First-principles data

rev-vdW-DF2 predicts that the band of the bend of OH bonded to Si (mixed with the Si-O stretch of OH bonded to Si; motion of the slab's own bonds; the lower in wavenumber of 2 such; one mode per cell) at the reacting site after the step O-H* + Si(nPr)(OMe)3 → O-Si(OMe)3* + C3H8 on OH-terminated amorphous SiO2 (4.1 OH nm⁻²) (1.5 nm² cell) (remark: not checked against measurements; one small patch, and a learned potential made the glass; the product may have lower forms) has an infrared band strength per cell for out-of-plane polarisation of 11 km/mol.
r2SCAN+rVV10 predicts that the band of the bend of SiH bonded to three Si (2 modes per cell) at the reacting site after the step Si2H6(g) → Si2H5* + H* (at neighbouring atoms of two dimers in one row (bare Si and bare Ge)) on bare silicon (001) surface with a 2×1 reconstruction (2.4 nm² cell) (remark: not checked against measurements; the product may have lower forms) has an infrared band strength per cell for out-of-plane polarisation of 0.2 km/mol.
rev-vdW-DF2 gives the band of the scissor of CH2 bonded to C and Ru (mixed with the antisymmetric deformation of CH3 bonded to C; 2 modes per cell) at the reacting site after the step Ru(dmbd)(CO)3 → Ru(dmbd)(CO)2* + CO (dmbd = 2,3-dimethylbutadiene) on (0001) surface of β-Si3N4 bearing 6.0 NH2 and 6.0 NH per square nanometer (1.5 nm² cell) (remark: not checked against measurements; the product may have lower forms) an infrared band strength per cell for out-of-plane polarisation of 0.6 km/mol.
DFT-PBEsol gives the band of the bend of CH bonded to two C and Ru (mixed with the C-C stretch of CH bonded to two C and Ru; the highest in wavenumber of 6 such; 2 modes per cell) at the reacting site after the step O-H* + RuCp2 → O-Ru(C5H5)* + CpH on HfO2(-111) (monoclinic, hydroxylated, terminal OH 2.3/nm², bridging OH 2.3/nm²) (1.3 nm² cell) (remark: not checked against measurements; the product may have lower forms) an infrared band strength per cell for out-of-plane polarisation of 0.3 km/mol.
DFT-PBEsol predicts that the band of the O-H stretch of OH bonded to Ga and In (2 modes per cell) at the reacting site before the step O-H* + O-AlCl2* → (O)2AlCl* + HCl (earlier: AlCl3 monomer binds at O-H and loses Cl as HCl) on OH-terminated amorphous InGaZnO4 (6.9 OH nm⁻²) (1.2 nm² cell) (remark: not checked against measurements; one small patch, and a learned potential made the glass; other bonds also changed, which the equation doesn't show) has an infrared band strength per cell for out-of-plane polarisation of 37 km/mol.